First-principles data

ordered PtSe$_{0.75}$S$_{0.25}$ (No. 121) was studied in DFT-r2SCAN (remark: doubtful: the cell and its end members may not have kept one structure), where its mixing energy relative to PtS and PtSe in the P42/mmc structure equals 14.72 meV atom⁻¹.